Crystal	Functional	Ta-N bond length to the leaving ligand in the reactant [Å]	Total WMBO to the leaving ligand	Relaxed force constant of the breaking bond [N/m]	Total Bader charge of the departing ligand in the reactant complex [e]	Electronic bond dissociation energy without fragment relaxation [kJ/mol]
gas-phase reaction Ta(NtBu)(NEtMe)3 → Ta(NtBu)(NEtMe)2 + NEtMe	PBE0-D3(BJ)	2.015	0.87	311	-0.58	404
gas-phase reaction TaF4(NCO) → TaF4 + NCO	PBE0-D3(BJ)	1.934	0.95	404	-0.56	509